CaMgC3 (Pmn21, No. 31) was studied in DFT (r2SCAN), where its bulk modulus equals 76 GPa.
Within rVV10, P(S) in Mo2SSe2Te (P-6m2, No. 187) (with 25% phosphorus) (remark: doubtful) is found to have a net spin moment of the cell of 0.141 μB and a largest spin moment on one atom of 0.035 μB.
V(Rh)⁰ in V6RhPd (Pm-3, No. 200) (32-atom host supercell, chemical potentials taken from the elemental phases) was studied in DFT (LDA) (remark: doubtful: it includes the strain energy of another functional's geometry), where its formation energy equals 5.0 eV.
Within DFT (r2SCAN), a zircon-type LuVO4(100) slab (I41/amd, No. 141) (d_slab = 3.5 Å) is found to have an ionization energy of 7.4 eV.
a Bi3SbTe6(010) slab (P21/m, No. 11) (d_slab = 4.3 Å) was studied in HISS (remark: doubtful: it includes the strain energy of another functional's geometry), where its surface energy equals 0.2 J/m².
P(Sb)⁰ in B4PAs2Sb (Cm, No. 8) (supercell of 48 atoms) was studied in DFT (r2SCAN), where its mean outward shift of the defect site's first shell of neighbours equals -0.204 Å and its largest shift of a host atom equals 0.208 Å.
Hf(Ta) (site 1 of 2) in Bi4Ta2O11 (P-1, No. 2) (substitution level 1/4) was studied in hybrid DFT (HSE06) (remark: doubtful: two programs disagree under PBEsol), where its substitution energy equals 0.7 eV.
Within hybrid DFT (HSE06), Sc2Zr2Se5S (Pm, No. 6) is found to have a volume of 24 Å³ per atom.